DFT results

| crystal | symmetry | case | functional | computed band gap [eV] |
|---|---|---|---|---|
| As1 Lu2 Te1 | P3m1, #156 | - | HISS+SOC | 0.0 |
| Hf6CuGa2 | P-62m | at 8 GPa | PBEsol | 0.0 |
| C$_{10}$H$_{10}$O$_{4}$S$_{2}$ | P$\bar{1}$, #2 | - | r2SCAN+D3(BJ) | 3.1 |
| Nb3 Ru1 | Pm$\bar{3}$n, #223 | uniaxially strained by -1% along [111] | PBEsol | 0.0 |
| TaNbI6Br2 | C2 | +1.5% uniaxial strain along [010], other dimensions held | HSE06+D3 | 1.1 |
| In3 S6 Sb1 | P2$_{1}$/m, #11 | - | r2SCAN | 1.9 |
| Ba1 S4 Ti1 | C2/c, #15 | (100)-plane biaxial strain: -1% | PBEsol | 1.3 |
| Al4 Fe1 Mn3 | P4/mmm, #123 | -4.5% axial strain along [001] at fixed cross-section | MGGAC | 0.0 |
| TiSn2Pt2Se10 | P3m1 | +2.4% uniaxial strain along [1-100] | HSE06 | 0.0 |
| Cd2 Fe3 In1 | P4/mmm, #123 | - | HSE06 | 0.0 |
| Pb3ZnSe4 | P-43m | - | HSE06 | 0.5 |
| Cd1 Pd3 | Pm$\bar{3}$m, #221 | - | BEEF-vdW | 0.0 |
| SO3 | P-421c | at 2 GPa | optB88-vdW | 6.0 |
| BWO (Bi$_{2}$WO$_{6}$) | C2/m, #12 | -3% biaxial (100) strain at constant perpendicular cell length | vdW-DF-C09 | 1.9 |
| As1 Hg1 In1 Se1 | R3m, #160 | sheared by +2.25% between the [1$\bar{1}$00] and [11$\bar{2}$0] axes | HSE06 | 0.2 |
| Cu2CdSnTe4 | I-42m | - | EV93 | 0.2 |